According to MACE-MPA-0 (machine-learned potential), ordered Mg0.5Zn0.5Se in P3m1 (under uniaxial strain of -3% in the [0001] direction) has a volume of 25.2 Å³ per atom.
According to LDA, ordered Hg0.5Zn0.5Se0.875S0.125 in P1 has a volume of 24.3 Å³ per atom.
According to HSE06, Sr2AuAs in R-3m has a formation energy of -0.97 eV per atom.
At the MS2 level, delafossite PdCoO2 in R-3m shows a density of states within about 0.2 eV of the Fermi level of 0.113 states/eV per atom.